compound & symmetry & system & theory & remark & result \\
\hline
antiperovskite rubidium auride oxide & Pm-3m, cubic & free holes & HSE06 + SOC & - & thermoelectric power at 600 K and a carrier density of 1e+18 cm⁻³ 811 μV/K; thermoelectric power at 600 K and a carrier density of 1e+19 cm⁻³ 618 μV/K; thermoelectric power at 600 K and a carrier density of 1e+20 cm⁻³ 420 μV/K; thermoelectric power at 600 K and a carrier density of 1e+21 cm⁻³ 225 μV/K \\
Y3TaO7 & Cmcm, orthorhombic & free holes & HSE06 + SOC & - & thermoelectric power at 600 K and a carrier density of 1e+18 cm⁻³ 674 μV/K; thermoelectric power at 600 K and a carrier density of 1e+19 cm⁻³ 476 μV/K; thermoelectric power at 600 K and a carrier density of 1e+20 cm⁻³ 282 μV/K; thermoelectric power at 600 K and a carrier density of 1e+21 cm⁻³ 121 μV/K \\
HgCdTe2 & Cm & holes & r2SCAN + SOC & The undoped crystal's own electrons and holes change the coefficient by 10 μV/K or more up to 10¹⁸ per cm³ at 300 K, up to 10¹⁹ at 600 K and up to 10¹⁹ at 900 K, and the second set's often at heavier doping and lower temperature too. Those values, of which some even have their sign reversed, hang on the gap, and on giving electrons and holes the same relaxation time. r2SCAN usually makes a gap too narrow. HSE06 gives these bands a gap of 0.46 eV & thermoelectric power at 600 K and a carrier density of 1e+18 cm⁻³ -60 μV/K; thermoelectric power at 600 K and a carrier density of 1e+19 cm⁻³ 234 μV/K; thermoelectric power at 600 K and a carrier density of 1e+20 cm⁻³ 164 μV/K; thermoelectric power at 600 K and a carrier density of 1e+21 cm⁻³ 54 μV/K \\
Zn3GaB6PO12 & R3m, rhombohedral & electron carriers & r2SCAN + SOC & - & thermoelectric power at 600 K and a carrier density of 1e+18 cm⁻³ -521 μV/K; thermoelectric power at 600 K and a carrier density of 1e+19 cm⁻³ -325 μV/K; thermoelectric power at 600 K and a carrier density of 1e+20 cm⁻³ -149 μV/K; thermoelectric power at 600 K and a carrier density of 1e+21 cm⁻³ -66 μV/K \\
LaInTe2 & Amm2 & holes & HSE06 + SOC & - & thermoelectric power at 600 K and a carrier density of 1e+18 cm⁻³ 163 μV/K; thermoelectric power at 600 K and a carrier density of 1e+19 cm⁻³ 311 μV/K; thermoelectric power at 600 K and a carrier density of 1e+20 cm⁻³ 142 μV/K \\
Li8Pb3 & R-3m & electrons & r2SCAN + SOC & The undoped crystal's own electrons and holes change the coefficient by 10 μV/K or more up to 10²¹ per cm³ at 300 K, up to 10²¹ at 600 K and up to 10²¹ at 900 K, and the second set's often at heavier doping and lower temperature too. Those values, of which some even have their sign reversed, hang on the overlap, and on giving electrons and holes the same relaxation time. r2SCAN can close a real gap. HSE06 gives these bands no gap & thermoelectric power at 600 K and a carrier density of 1e+18 cm⁻³ 4 μV/K; thermoelectric power at 600 K and a carrier density of 1e+19 cm⁻³ 4 μV/K; thermoelectric power at 600 K and a carrier density of 1e+20 cm⁻³ 4 μV/K; thermoelectric power at 600 K and a carrier density of 1e+21 cm⁻³ 5 μV/K \\
La3GaO6 & Cmc21 & electrons & r2SCAN + SOC & - & thermoelectric power at 600 K and a carrier density of 1e+18 cm⁻³ -536 μV/K; thermoelectric power at 600 K and a carrier density of 1e+19 cm⁻³ -340 μV/K; thermoelectric power at 600 K and a carrier density of 1e+20 cm⁻³ -159 μV/K; thermoelectric power at 600 K and a carrier density of 1e+21 cm⁻³ -46 μV/K \\
Dy2CdGe2 & P4/mbm, tetragonal & free holes & DFT-HSE06 & - & thermoelectric power at 600 K and a carrier density of 1e+18 cm⁻³ 1 μV/K; thermoelectric power at 600 K and a carrier density of 1e+19 cm⁻³ 1 μV/K; thermoelectric power at 600 K and a carrier density of 1e+20 cm⁻³ 1 μV/K; thermoelectric power at 600 K and a carrier density of 1e+21 cm⁻³ 2 μV/K \\
CuInSiTe4 & I-4, tetragonal & free holes & HSE06 + SOC & - & thermoelectric power at 600 K and a carrier density of 1e+18 cm⁻³ 553 μV/K; thermoelectric power at 600 K and a carrier density of 1e+19 cm⁻³ 363 μV/K; thermoelectric power at 600 K and a carrier density of 1e+20 cm⁻³ 209 μV/K; thermoelectric power at 600 K and a carrier density of 1e+21 cm⁻³ 94 μV/K \\
CaAl2Ge2O8 & P-3, trigonal & electron carriers & HSE06 + SOC & - & thermoelectric power at 600 K and a carrier density of 1e+18 cm⁻³ -478 μV/K; thermoelectric power at 600 K and a carrier density of 1e+19 cm⁻³ -283 μV/K; thermoelectric power at 600 K and a carrier density of 1e+20 cm⁻³ -113 μV/K \\
silver orthotellurate & R-3, rhombohedral & free holes & HSE06 + SOC & - & thermoelectric power at 600 K and a carrier density of 1e+18 cm⁻³ 772 μV/K; thermoelectric power at 600 K and a carrier density of 1e+19 cm⁻³ 574 μV/K; thermoelectric power at 600 K and a carrier density of 1e+20 cm⁻³ 376 μV/K; thermoelectric power at 600 K and a carrier density of 1e+21 cm⁻³ 177 μV/K \\
beta′-As2Te3 & P21/m & electrons & r2SCAN + SOC & The undoped crystal's own electrons and holes change the coefficient by 10 μV/K or more up to 10¹⁹ per cm³ at 600 K and up to 10²⁰ at 900 K, and the second set's often at heavier doping and lower temperature too. Those values hang on the gap, and on giving electrons and holes the same relaxation time. r2SCAN usually makes a gap too narrow. In the DFT code and without spin-orbit coupling, HSE06 gives these bands a gap of 0.62 eV & thermoelectric power at 600 K and a carrier density of 1e+18 cm⁻³ -105 μV/K; thermoelectric power at 600 K and a carrier density of 1e+19 cm⁻³ -298 μV/K; thermoelectric power at 600 K and a carrier density of 1e+20 cm⁻³ -184 μV/K; thermoelectric power at 600 K and a carrier density of 1e+21 cm⁻³ -71 μV/K \\
RbLi2(NH2)3 & Cmcm, orthorhombic & free holes & HSE06 + SOC & - & thermoelectric power at 600 K and a carrier density of 1e+18 cm⁻³ 719 μV/K; thermoelectric power at 600 K and a carrier density of 1e+19 cm⁻³ 521 μV/K; thermoelectric power at 600 K and a carrier density of 1e+20 cm⁻³ 323 μV/K; thermoelectric power at 600 K and a carrier density of 1e+21 cm⁻³ 130 μV/K \\
ScPSe4 & P-1, triclinic & electron carriers & r2SCAN + SOC & The undoped crystal's own electrons and holes change the coefficient by 10 μV/K or more up to 10¹⁸ per cm³ at 900 K, and the second set's often at heavier doping and lower temperature too. Those values hang on the gap, and on giving electrons and holes the same relaxation time. r2SCAN usually makes a gap too narrow. HSE06 gives these bands a gap of 1.72 eV & thermoelectric power at 600 K and a carrier density of 1e+18 cm⁻³ -614 μV/K; thermoelectric power at 600 K and a carrier density of 1e+19 cm⁻³ -416 μV/K; thermoelectric power at 600 K and a carrier density of 1e+20 cm⁻³ -222 μV/K; thermoelectric power at 600 K and a carrier density of 1e+21 cm⁻³ -62 μV/K \\
ordered Mg0.5Zn0.5SiAs2 & I-4, tetragonal & electron carriers & r2SCAN + SOC & - & thermoelectric power at 600 K and a carrier density of 1e+18 cm⁻³ -556 μV/K; thermoelectric power at 600 K and a carrier density of 1e+19 cm⁻³ -364 μV/K; thermoelectric power at 600 K and a carrier density of 1e+20 cm⁻³ -199 μV/K; thermoelectric power at 600 K and a carrier density of 1e+21 cm⁻³ -79 μV/K \\
Sr6CdSn(BO3)6 & R-3 & electrons & HSE06 + SOC & - & thermoelectric power at 600 K and a carrier density of 1e+18 cm⁻³ -510 μV/K; thermoelectric power at 600 K and a carrier density of 1e+19 cm⁻³ -314 μV/K; thermoelectric power at 600 K and a carrier density of 1e+20 cm⁻³ -136 μV/K \\
kieserite-type MgSeO4·H2O & C2/c & holes & HSE06 + SOC & - & thermoelectric power at 600 K and a carrier density of 1e+18 cm⁻³ 768 μV/K; thermoelectric power at 600 K and a carrier density of 1e+19 cm⁻³ 570 μV/K; thermoelectric power at 600 K and a carrier density of 1e+20 cm⁻³ 373 μV/K; thermoelectric power at 600 K and a carrier density of 1e+21 cm⁻³ 191 μV/K \\
Y2Hf2O5Se2 & I4/mmm, tetragonal & electron carriers & HSE06 + SOC & - & thermoelectric power at 600 K and a carrier density of 1e+18 cm⁻³ -561 μV/K; thermoelectric power at 600 K and a carrier density of 1e+19 cm⁻³ -365 μV/K; thermoelectric power at 600 K and a carrier density of 1e+20 cm⁻³ -186 μV/K; thermoelectric power at 600 K and a carrier density of 1e+21 cm⁻³ -62 μV/K \\
BaLaAgTeS2 & Cmcm, orthorhombic & free holes & r2SCAN + SOC & - & thermoelectric power at 600 K and a carrier density of 1e+18 cm⁻³ 611 μV/K; thermoelectric power at 600 K and a carrier density of 1e+19 cm⁻³ 412 μV/K; thermoelectric power at 600 K and a carrier density of 1e+20 cm⁻³ 216 μV/K; thermoelectric power at 600 K and a carrier density of 1e+21 cm⁻³ 55 μV/K \\
CsK2Sb & Fm-3m & holes & HSE06 + SOC & - & thermoelectric power at 600 K and a carrier density of 1e+18 cm⁻³ 719 μV/K; thermoelectric power at 600 K and a carrier density of 1e+19 cm⁻³ 521 μV/K; thermoelectric power at 600 K and a carrier density of 1e+20 cm⁻³ 324 μV/K; thermoelectric power at 600 K and a carrier density of 1e+21 cm⁻³ 137 μV/K \\
Ta2NiRuSn2 & I-42d, tetragonal & free holes & r2SCAN + SOC & The undoped crystal's own electrons and holes change the coefficient by 10 μV/K or more up to 10¹⁹ per cm³ at 600 K and up to 10²⁰ at 900 K, and the second set's often at heavier doping and lower temperature too. Those values, of which some even have their sign reversed, hang on the gap, and on giving electrons and holes the same relaxation time. HSE06 gives these bands a gap of 0.64 eV & thermoelectric power at 600 K and a carrier density of 1e+18 cm⁻³ 157 μV/K; thermoelectric power at 600 K and a carrier density of 1e+19 cm⁻³ 350 μV/K; thermoelectric power at 600 K and a carrier density of 1e+20 cm⁻³ 202 μV/K; thermoelectric power at 600 K and a carrier density of 1e+21 cm⁻³ 137 μV/K \\
AgIn2AsS2 & I-4m2, tetragonal & electron carriers & HSE06 + SOC & - & thermoelectric power at 600 K and a carrier density of 1e+18 cm⁻³ -300 μV/K; thermoelectric power at 600 K and a carrier density of 1e+19 cm⁻³ -131 μV/K; thermoelectric power at 600 K and a carrier density of 1e+20 cm⁻³ -45 μV/K \\
magnesium heptaboride & Imma, orthorhombic & free holes & HSE06 + SOC & - & thermoelectric power at 600 K and a carrier density of 1e+18 cm⁻³ 706 μV/K; thermoelectric power at 600 K and a carrier density of 1e+19 cm⁻³ 508 μV/K; thermoelectric power at 600 K and a carrier density of 1e+20 cm⁻³ 311 μV/K; thermoelectric power at 600 K and a carrier density of 1e+21 cm⁻³ 124 μV/K \\
CsSn2Cl5 & I4/mcm, tetragonal & electron carriers & HSE06 + SOC & - & thermoelectric power at 600 K and a carrier density of 1e+18 cm⁻³ -634 μV/K; thermoelectric power at 600 K and a carrier density of 1e+19 cm⁻³ -437 μV/K; thermoelectric power at 600 K and a carrier density of 1e+20 cm⁻³ -252 μV/K; thermoelectric power at 600 K and a carrier density of 1e+21 cm⁻³ -123 μV/K \\
hexaindium heptasulfide & P2_1/m, monoclinic & electron carriers & HSE06 + SOC & - & thermoelectric power at 600 K and a carrier density of 1e+18 cm⁻³ -532 μV/K; thermoelectric power at 600 K and a carrier density of 1e+19 cm⁻³ -339 μV/K; thermoelectric power at 600 K and a carrier density of 1e+20 cm⁻³ -175 μV/K; thermoelectric power at 600 K and a carrier density of 1e+21 cm⁻³ -56 μV/K \\
8H-SiC & P63mc & holes & r2SCAN + SOC & - & thermoelectric power at 600 K and a carrier density of 1e+20 cm⁻³ 301 μV/K; thermoelectric power at 600 K and a carrier density of 1e+21 cm⁻³ 128 μV/K \\
silver ditungstate & P-1, triclinic & free holes & HSE06 + SOC & - & thermoelectric power at 600 K and a carrier density of 1e+18 cm⁻³ 726 μV/K; thermoelectric power at 600 K and a carrier density of 1e+19 cm⁻³ 528 μV/K; thermoelectric power at 600 K and a carrier density of 1e+20 cm⁻³ 330 μV/K; thermoelectric power at 600 K and a carrier density of 1e+21 cm⁻³ 133 μV/K \\
K2Sn(NH2)6 & R-3 & electrons & r2SCAN + SOC & - & thermoelectric power at 600 K and a carrier density of 1e+18 cm⁻³ -482 μV/K; thermoelectric power at 600 K and a carrier density of 1e+19 cm⁻³ -287 μV/K; thermoelectric power at 600 K and a carrier density of 1e+20 cm⁻³ -116 μV/K \\
Sr3Al2O6 & I4/mmm & holes & r2SCAN + SOC & - & thermoelectric power at 600 K and a carrier density of 1e+18 cm⁻³ 642 μV/K; thermoelectric power at 600 K and a carrier density of 1e+19 cm⁻³ 445 μV/K; thermoelectric power at 600 K and a carrier density of 1e+20 cm⁻³ 251 μV/K; thermoelectric power at 600 K and a carrier density of 1e+21 cm⁻³ 92 μV/K \\
Sc4C3 & I-43d, cubic & free holes & HSE06 + SOC & - & thermoelectric power at 600 K and a carrier density of 1e+18 cm⁻³ 501 μV/K; thermoelectric power at 600 K and a carrier density of 1e+19 cm⁻³ 305 μV/K; thermoelectric power at 600 K and a carrier density of 1e+20 cm⁻³ 130 μV/K \\
K2SiAs2 & Ibam, orthorhombic & electron carriers & r2SCAN + SOC & - & thermoelectric power at 600 K and a carrier density of 1e+18 cm⁻³ -643 μV/K; thermoelectric power at 600 K and a carrier density of 1e+19 cm⁻³ -446 μV/K; thermoelectric power at 600 K and a carrier density of 1e+20 cm⁻³ -254 μV/K; thermoelectric power at 600 K and a carrier density of 1e+21 cm⁻³ -108 μV/K \\
Bi3O2Se3 & I4/mmm, tetragonal & free holes & r2SCAN + SOC & The undoped crystal's own electrons and holes change the coefficient by 10 μV/K or more up to 10¹⁹ per cm³ at 300 K, up to 10²⁰ at 600 K and up to 10²⁰ at 900 K, and the second set's often at heavier doping and lower temperature too. Those values, of which some even have their sign reversed, hang on the gap, and on giving electrons and holes the same relaxation time. r2SCAN usually makes a gap too narrow. HSE06 gives these bands a gap of 0.38 eV & thermoelectric power at 600 K and a carrier density of 1e+18 cm⁻³ -141 μV/K; thermoelectric power at 600 K and a carrier density of 1e+19 cm⁻³ -121 μV/K; thermoelectric power at 600 K and a carrier density of 1e+20 cm⁻³ 145 μV/K; thermoelectric power at 600 K and a carrier density of 1e+21 cm⁻³ 111 μV/K \\